DFT results

Compound	Space group	Functional	Result
TlPbSe₂	Cmmm, #65	r²SCAN	density 8.21 g/cm³; energy above competing phases 30 meV/atom; cohesive energy 2.99 eV/atom; states at Fermi level 0.12 per eV per atom
lead hafnium oxide	Ima2, #46	DD-r²SCANH with spin-orbit coupling	excess of the least direct gap over the band gap by DD-r2SCANH 0.00 eV
thallium hexachlorohafnate	Fm3̄m, #225	HSE06	computed band gap 5.16 eV
LiZnAuBr4	Pc	r²SCAN+rVV10	density 4.91 g/cm³; energy above competing phases 100 meV/atom; cohesive energy 2.73 eV/atom